Relaxed structures from a DFT study of these cases:
- the reaction Sr* + F* + HCOOH(g) → Sr(HCOO)* + HF(g) at a top Sr atom (originally bonded to 7 F) on SrF2(111)
- the reaction Sr(HCOO)* + F* → Sr vacancy + SrF(HCOO)(g) at a top Sr atom (originally bonded to 7 F) on SrF2(111)
- the reaction Sr* + 2 F* → Sr vacancy + SrF2(g) at a top Sr atom (originally bonded to 7 F) on SrF2(111)
- the reaction Sr* + 2 F* + HCOOH(g) → Sr vacancy + SrF(HCOO)(g) + HF(g) at a top Sr atom (originally bonded to 7 F) on SrF2(111)
- the etch reaction SrF2(s) + HCOOH(g) → SrF(HCOO)(g) + HF(g) of bulk SrF2 (Fm-3m)
- a top Sr atom (originally bonded to 7 F) carrying 1 HCOO (the surface has 1 F fewer) on SrF2(111)

They can include metastable forms and reference structures, such as a clean host or a free molecule. Learned potentials proposed many of the starting structures, and made any amorphous part.

A slab (1 C, 53 F, 1 H, 2 O and 27 Sr atoms), relaxed in r2SCAN+rVV10 with the first 18 atoms held:
84
Lattice="12.2258 0 0 6.1129 10.5879 0 0 0 27.5" pbc="T T F"
F 2.039 3.528 6.001
F 6.114 3.528 6.001
F 10.19 3.528 6
F 4.077 7.057 6.001
F 8.152 7.057 6.001
F 12.227 7.057 6.001
F 6.114 10.587 6.001
F 10.19 10.587 6
F 14.265 10.586 6.001
Sr 4.076 2.352 6.808
Sr 8.152 2.352 6.808
Sr 12.227 2.352 6.808
Sr 6.114 5.881 6.809
Sr 10.189 5.881 6.808
Sr 14.265 5.881 6.808
Sr 8.152 9.41 6.808
Sr 12.227 9.41 6.808
Sr 16.302 9.41 6.809
F 2.038 1.176 7.649
F 4.076 4.706 7.646
F 8.152 4.704 7.649
F 6.112 8.234 7.645
F 6.114 1.173 7.651
F 10.192 1.177 7.662
F 12.226 4.702 7.662
F 10.192 8.235 7.65
F 14.265 8.234 7.653
F 8.152 2.349 9.284
F 4.077 2.352 9.279
F 12.228 2.351 9.291
F 6.113 5.882 9.276
F 10.192 5.882 9.284
F 14.259 5.881 9.287
F 8.152 9.41 9.279
F 12.232 9.408 9.292
F 16.299 9.415 9.287
Sr 2.039 1.175 10.122
Sr 6.116 1.174 10.129
Sr 10.194 1.188 10.149
Sr 4.078 4.708 10.114
Sr 8.151 4.705 10.124
Sr 12.219 4.694 10.15
Sr 6.112 8.231 10.114
Sr 10.191 8.233 10.129
Sr 14.265 8.234 10.133
F 4.066 0.005 10.967
F 8.173 0.009 10.991
F 2.048 3.533 10.968
F 6.11 3.527 10.961
F 10.173 3.538 10.978
F 12.229 7.034 10.991
F 4.075 7.058 10.966
F 8.15 7.062 10.961
F 6.115 10.577 10.967
F 2.009 1.193 12.6
F 6.101 1.163 12.59
F 4.083 4.713 12.589
F 8.118 4.725 12.599
F 6.11 8.224 12.589
F 14.264 8.234 12.606
F 10.194 8.252 12.59
F 10.263 1.221 12.666
F 12.224 4.617 12.667
Sr 2.101 3.539 13.435
Sr 6.104 3.53 13.439
Sr 8.144 7.066 13.439
Sr 16.3 7.059 13.444
Sr 6.136 10.527 13.434
Sr 10.192 10.585 13.446
Sr 8.157 0.004 13.459
Sr 10.097 3.582 13.513
Sr 12.225 7.05 13.459
F 4.089 2.35 14.243
F 8.087 2.338 14.199
F 6.102 5.888 14.248
F 10.168 5.945 14.198
F 14.276 5.875 14.242
F 8.16 9.4 14.243
F 12.232 9.408 14.247
F 16.313 9.404 14.242
O 12.502 2.191 14.71
C 11.934 2.517 15.817
O 10.875 3.138 15.914
H 12.459 2.204 16.741

A slab (1 C, 53 F, 1 H, 2 O and 27 Sr atoms), relaxed in r2SCAN+rVV10 with the first 18 atoms held:
84
Lattice="12.2258 0 0 6.1129 10.5879 0 0 0 27.5" pbc="T T F"
F 2.039 3.528 6.001
F 6.114 3.528 6.001
F 10.19 3.528 6
F 4.077 7.057 6.001
F 8.152 7.057 6.001
F 12.227 7.057 6.001
F 6.114 10.587 6.001
F 10.19 10.587 6
F 14.265 10.586 6.001
Sr 4.076 2.352 6.808
Sr 8.152 2.352 6.808
Sr 12.227 2.352 6.808
Sr 6.114 5.881 6.809
Sr 10.189 5.881 6.808
Sr 14.265 5.881 6.808
Sr 8.152 9.41 6.808
Sr 12.227 9.41 6.808
Sr 16.302 9.41 6.809
F 10.188 1.175 7.645
F 12.226 4.705 7.649
F 6.114 8.234 7.649
F 14.264 8.235 7.646
F 2.041 1.177 7.651
F 6.114 1.175 7.653
F 4.077 4.702 7.651
F 8.154 4.706 7.662
F 10.189 8.231 7.662
F 4.082 2.349 9.293
F 8.149 2.357 9.287
F 12.227 2.352 9.279
F 6.115 5.879 9.284
F 10.19 5.881 9.291
F 14.265 5.881 9.279
F 8.154 9.411 9.284
F 12.222 9.41 9.287
F 16.301 9.411 9.276
Sr 2.042 1.175 10.129
Sr 6.115 1.175 10.133
Sr 10.188 1.172 10.114
Sr 4.079 4.704 10.129
Sr 8.157 4.717 10.149
Sr 12.227 4.705 10.122
Sr 6.113 8.234 10.124
Sr 10.181 8.224 10.15
Sr 14.266 8.237 10.114
F 8.151 0 10.966
F 12.226 0.003 10.961
F 6.135 3.538 10.992
F 10.19 3.518 10.967
F 14.255 3.535 10.967
F 8.136 7.067 10.977
F 12.236 7.062 10.967
F 16.298 7.056 10.961
F 10.191 10.564 10.992
F 2.043 1.193 12.59
F 6.114 1.176 12.606
F 10.185 1.165 12.588
F 4.064 4.692 12.59
F 12.197 4.722 12.6
F 14.271 8.242 12.589
F 6.08 8.254 12.599
F 8.226 4.751 12.666
F 10.187 8.148 12.666
Sr 8.149 0 13.445
Sr 12.219 0.007 13.439
Sr 2.042 3.527 13.446
Sr 10.211 3.468 13.434
Sr 12.288 7.069 13.435
Sr 16.292 7.06 13.439
Sr 6.12 3.534 13.459
Sr 8.06 7.112 13.513
Sr 10.187 10.581 13.459
F 4.081 2.349 14.247
F 8.163 2.345 14.242
F 12.235 2.341 14.242
F 6.05 5.867 14.2
F 14.277 5.88 14.242
F 12.238 9.405 14.242
F 16.29 9.417 14.248
F 8.131 9.475 14.198
O 10.462 5.72 14.708
C 9.897 6.047 15.816
O 8.839 6.671 15.915
H 10.422 5.733 16.74

A slab (1 C, 53 F, 1 H, 2 O and 27 Sr atoms), relaxed in r2SCAN+rVV10 with the first 18 atoms held:
84
Lattice="12.2258 0 0 6.1129 10.5879 0 0 0 27.5" pbc="T T F"
F 2.039 3.528 6.001
F 6.114 3.528 6.001
F 10.19 3.528 6
F 4.077 7.057 6.001
F 8.152 7.057 6.001
F 12.227 7.057 6.001
F 6.114 10.587 6.001
F 10.19 10.587 6
F 14.265 10.586 6.001
Sr 4.076 2.352 6.808
Sr 8.152 2.352 6.808
Sr 12.227 2.352 6.808
Sr 6.114 5.881 6.809
Sr 10.189 5.881 6.808
Sr 14.265 5.881 6.808
Sr 8.152 9.41 6.808
Sr 12.227 9.41 6.808
Sr 16.302 9.41 6.809
F 10.191 1.175 7.649
F 4.077 4.704 7.649
F 8.152 4.706 7.646
F 6.115 8.234 7.645
F 2.037 1.177 7.662
F 6.114 1.173 7.651
F 12.227 4.701 7.662
F 10.189 8.234 7.654
F 14.263 8.236 7.65
F 4.076 2.349 9.284
F 8.152 2.351 9.279
F 12.226 2.351 9.291
F 6.116 5.881 9.276
F 10.196 5.881 9.287
F 14.262 5.882 9.284
F 8.155 9.415 9.287
F 12.222 9.406 9.293
F 16.302 9.41 9.279
Sr 2.034 1.188 10.15
Sr 6.112 1.174 10.129
Sr 10.19 1.175 10.122
Sr 4.078 4.705 10.123
Sr 8.151 4.707 10.114
Sr 12.236 4.694 10.149
Sr 6.117 8.231 10.113
Sr 10.189 8.233 10.133
Sr 14.263 8.232 10.129
F 4.055 0.009 10.992
F 8.162 0.005 10.967
F 2.056 3.538 10.976
F 6.119 3.526 10.961
F 10.181 3.532 10.968
F 12.225 7.033 10.992
F 4.078 7.062 10.96
F 8.153 7.057 10.966
F 6.114 10.575 10.967
F 6.126 1.162 12.591
F 10.219 1.191 12.598
F 4.112 4.723 12.598
F 8.146 4.711 12.589
F 6.119 8.222 12.588
F 10.19 8.235 12.606
F 14.26 8.252 12.589
F 1.964 1.222 12.667
F 12.231 4.616 12.666
Sr 6.125 3.53 13.44
Sr 10.129 3.537 13.436
Sr 4.085 7.065 13.438
Sr 8.155 7.057 13.445
Sr 6.092 10.525 13.434
Sr 14.262 10.585 13.446
Sr 4.071 0.004 13.459
Sr 2.133 3.584 13.511
Sr 12.229 7.05 13.459
F 4.14 2.338 14.202
F 8.14 2.349 14.244
F 6.128 5.888 14.248
F 10.179 5.875 14.242
F 14.287 5.946 14.194
F 8.142 9.402 14.243
F 12.223 9.407 14.248
F 16.294 9.398 14.243
O 11.945 2.178 14.715
C 12.515 2.514 15.817
O 13.56 3.161 15.907
H 12.009 2.182 16.745

A slab (1 C, 53 F, 1 H, 2 O and 27 Sr atoms), relaxed in r2SCAN+rVV10 with the first 18 atoms held:
84
Lattice="12.2258 0 0 6.1129 10.5879 0 0 0 27.5" pbc="T T F"
F 2.039 3.528 6.001
F 6.114 3.528 6.001
F 10.19 3.528 6
F 4.077 7.057 6.001
F 8.152 7.057 6.001
F 12.227 7.057 6.001
F 6.114 10.587 6.001
F 10.19 10.587 6
F 14.265 10.586 6.001
Sr 4.076 2.352 6.808
Sr 8.152 2.352 6.808
Sr 12.227 2.352 6.808
Sr 6.114 5.881 6.809
Sr 10.189 5.881 6.808
Sr 14.265 5.881 6.808
Sr 8.152 9.41 6.808
Sr 12.227 9.41 6.808
Sr 16.302 9.41 6.809
F 10.188 1.176 7.646
F 12.226 4.705 7.649
F 6.114 8.234 7.649
F 14.264 8.235 7.645
F 2.041 1.177 7.651
F 6.114 1.175 7.653
F 4.076 4.702 7.651
F 8.154 4.707 7.662
F 10.189 8.231 7.662
F 4.082 2.348 9.293
F 8.149 2.357 9.287
F 12.227 2.352 9.279
F 6.114 5.878 9.284
F 10.19 5.881 9.291
F 14.265 5.881 9.279
F 8.154 9.411 9.284
F 12.221 9.41 9.286
F 16.301 9.411 9.277
Sr 2.041 1.174 10.129
Sr 6.115 1.175 10.133
Sr 10.187 1.173 10.114
Sr 4.079 4.703 10.129
Sr 8.157 4.717 10.15
Sr 12.227 4.705 10.122
Sr 6.113 8.235 10.123
Sr 10.181 8.223 10.149
Sr 14.266 8.237 10.114
F 8.151 -0.001 10.966
F 12.226 0.004 10.96
F 6.136 3.539 10.992
F 10.19 3.518 10.968
F 14.254 3.534 10.967
F 8.135 7.067 10.977
F 12.236 7.062 10.967
F 16.298 7.056 10.961
F 10.191 10.563 10.992
F 2.043 1.193 12.59
F 6.113 1.176 12.606
F 10.185 1.165 12.589
F 4.063 4.692 12.59
F 12.197 4.721 12.599
F 14.271 8.242 12.589
F 6.079 8.254 12.598
F 8.227 4.752 12.668
F 10.187 8.146 12.667
Sr 8.149 0 13.445
Sr 12.219 0.008 13.439
Sr 2.041 3.527 13.447
Sr 10.211 3.469 13.436
Sr 12.29 7.068 13.435
Sr 16.291 7.06 13.439
Sr 6.119 3.534 13.459
Sr 8.057 7.112 13.511
Sr 10.187 10.579 13.46
F 4.081 2.349 14.248
F 8.162 2.345 14.242
F 12.235 2.341 14.243
F 6.048 5.867 14.198
F 14.278 5.879 14.243
F 12.238 9.405 14.242
F 16.289 9.418 14.248
F 8.13 9.474 14.199
O 10.474 5.718 14.714
C 9.904 6.05 15.818
O 8.837 6.66 15.909
H 10.432 5.753 16.745

A molecule (1 C, 1 F, 1 H, 2 O and 1 Sr atoms), relaxed in r2SCAN+rVV10:
6
pbc="F F F"
Sr 1.338 -0.813 -0.309
F 1.614 -2.242 -1.827
O 0.017 1.237 -0.349
C -0.752 0.774 0.54
O -0.634 -0.371 1.058
H -1.583 1.415 0.887
